Formula & Symmetry & Case & Method & Remark & Result \\
\hline
MgScZr & I4mm & - & LDA & - & volume per atom 21.8 Å³/atom \\
BaNiBr6 & R-3m & - & LDA & without LO-TO splitting & highest Γ-point phonon frequency 268 cm⁻¹ \\
Mo₂Se₆V & C2/m & - & optB88-vdW & - & mean density of states in a window of roughly ±0.2 eV centred on EF 0.425 states/eV per atom; spin polarization ratio near the Fermi energy 39.24 %; largest atomic spin magnetic moment 0.523 Bohr magnetons \\
CO₂ & Fm3̄m & - & BEEF-vdW & - & mean density of states in a window of roughly ±0.2 eV centred on EF 0.823 states/eV per atom; ⟨vF⟩ 3.540 10⁵ m/s; energy difference ΔE with respect to the Pa3̄ phase 3735 meV per atom \\
Ti2Ag5 & R-3m & - & r2SCAN & - & unit-cell edge length a 2.924 angstrom; c-axis lattice parameter 49.14 angstrom; crystallographic density Dx 8.696 g/cm^3; average nearest-neighbor distance ⟨dNN⟩ 2.860 angstrom; minimum first-shell distance around Ti 2.761 angstrom; longest Ti bond length in the first coordination shell 2.924 angstrom \\
Ag₄ScSr₂YZn₄ & C2/m & +2.25% [001]/[010] shear strain & HSE06 & - & computed band-gap energy 0.00 eV \\
C₄H₅N₃Se₅ & P1̄ & - & r2SCAN0 & - & computed lowest direct band-gap energy E_dir 2.775 eV \\
IrPt2AgAl4 & Pmmm & - & MACE-MPA-0 (machine-learned potential) & - & compression modulus 186 GPa \\